{"formula": "CuV3O8", "sg": "C2/m", "case": "+1% biaxial strain in the (010) plane", "xc": "WC", "calculated VBM–CBM gap [eV]": 0.0}